Computed values

At the r2SCAN meta-GGA level, the (100) surface of NiCu in Pnma (3.5 Å film) (remark: doubtful) shows a surface energy of 2.06 J/m².

According to r2SCAN meta-GGA, Mg2 S1 Te1 (11-20) in R3m (d_slab = 10.6 Å) has a surface energy of 0.37 J/m².

At the r2SCAN+SOC level, Cu1 Ir1 Mg4 (101) in P4/mmm (d_slab = 9.1 Å) (remark: doubtful: it includes the strain energy of another functional's geometry) shows a surface energy of 1.34 J/m².

At the HSE06 hybrid DFT level, the (100) surface of BeCu2Br4 in I-42m (5.6 Å film) shows a surface energy of 0.08 J/m².

At the DFT (PBEsol) level, the (101) surface of CeOBiS2 in P4/nmm (7.8 Å film) shows a surface energy of 0.72 J/m².

According to r2SCAN meta-GGA, the (010) surface of Y2S3 in Pnma (3.8 Å film) has a surface energy of 0.51 J/m².

According to PET-MAD-S 1.6 (machine-learned potential), Ba4 Br5 Sb1 (010) in C2/m (d_slab = 7.4 Å) has a surface energy of 0.40 J/m².

At the DFT (PBEsol) level, Sc1 Sn1 Y1 (101) in P4/nmm (d_slab = 7.7 Å) shows a surface energy of 1.46 J/m².

At the HSE06 hybrid DFT level, Cu1 Ge1 Hf2 (001) in P2_1/m (d_slab = 14.0 Å) (remark: doubtful: it includes the strain energy of another functional's geometry) shows a surface energy of 2.37 J/m².

At the DFT (PBEsol) level, Al3 Ru2 Zn1 (101) in P4/mmm (d_slab = 8.7 Å) shows a surface energy of 2.51 J/m².

According to HSE06 hybrid DFT, the (11-20) surface of Fe2Si (diiron silicide) in P-3m1 (d_slab = 3.9 Å) (remark: doubtful: it includes the strain energy of another functional's geometry) has a surface energy of 1.07 J/m².

At the GAM level, the (101) surface of CaRuAsF in P4/nmm (10.8 Å film) (remark: doubtful: it includes the strain energy of another functional's geometry) shows a surface energy of 0.88 J/m².

At the r2SCAN meta-GGA level, the (11-20) surface of Mg2Cd2S3Te in P3m1 (6.3 Å film) shows a surface energy of 0.42 J/m².

At the MEAM (force field) level, the (001) surface of NiAl3 in Pnma (9.6 Å film) shows a surface energy of 0.87 J/m².

At the r2SCAN meta-GGA level, La3 Pt2 Rh1 Sn3 (10-10) in P-62m (d_slab = 6.6 Å) shows a surface energy of 1.17 J/m².

At the HSEsol level, Cu1 Ir8 (110) in I4/mmm (d_slab = 22.9 Å) (remark: doubtful: it includes the strain energy of another functional's geometry) shows a surface energy of 3.51 J/m².

According to HISS, Ni2 Pt1 Ti2 (100) in P4/mbm (d_slab = 13.4 Å) (remark: doubtful: it includes the strain energy of another functional's geometry) has a surface energy of 2.56 J/m².

At the PET-MAD-S 1.6 (machine-learned potential) level, Lu1 Sn2 (001) in Cmcm (d_slab = 4.3 Å) shows a surface energy of 0.83 J/m².

According to DFT (PBEsol), the (11-20) surface of HfNbWC3 in P3m1 (4.7 Å film) has a surface energy of 3.40 J/m².

According to CHGNet 0.3.0 (machine-learned potential), Eu1 Li1 O2 (100) in Pnma (d_slab = 16.9 Å) has a surface energy of 0.89 J/m².

At the r2SCAN meta-GGA level, Au1 Ba1 Ga2 (001) in Cmcm (d_slab = 7.2 Å) shows a surface energy of 0.68 J/m².

According to PET-OMAD-S (machine-learned potential), Mo2 Ta3 W1 (100) in Cmmm (d_slab = 6.9 Å) has a surface energy of 2.87 J/m².

According to r2SCAN+rVV10, K1 P3 Zn4 (11-20) in R-3m (d_slab = 10.0 Å) has a surface energy of 0.69 J/m².

According to DFT (PBEsol), Au3 Cu1 Ni2 Sn6 (11-20) in P-31m (d_slab = 3.6 Å) has a surface energy of 0.85 J/m².

At the SevenNet-l3i5 (machine-learned potential) level, Co1 Mo1 P1 (100) in Pnma (d_slab = 5.7 Å) shows a surface energy of 2.30 J/m².

According to optB88-vdW, Au4 Bi3 Sn2 (110) in C2/m (d_slab = 7.9 Å) (remark: doubtful: it includes the strain energy of another functional's geometry) has a surface energy of 0.50 J/m².

At the r2SCAN+D4 level, K1 Na1 O2 Zn1 (010) in C2/c (d_slab = 9.6 Å) shows a surface energy of 0.81 J/m².

At the DFT (PBEsol) level, the (010) surface of Ir7Rh3 in C2/m (3.8 Å film) shows a surface energy of 3.18 J/m².

According to HSE06 hybrid DFT, Cs1 La1 Te2 (11-20) in R3m (d_slab = 11.7 Å) has a surface energy of 0.40 J/m².

At the MACE-MPA-0 (machine-learned potential) level, S6 Sn5 (010) in C2/m (d_slab = 16.9 Å) shows a surface energy of 0.42 J/m².

At the DFT (PBEsol) level, Fe3 Ni6 Pd1 (010) in P2_1/m (d_slab = 8.1 Å) shows a surface energy of 2.18 J/m².

According to WC, Ni3 Ti1 Zn2 (110) in P4/mmm (d_slab = 7.7 Å) (remark: doubtful: it includes the strain energy of another functional's geometry) has a surface energy of 2.17 J/m².